Simulation summary

* CHA-structured SiO2 molecular sieve under 1 bar at 298 K: PBE-D3(BJ) E_rel (referenced to the quartz form) 14.2 kJ/mol per T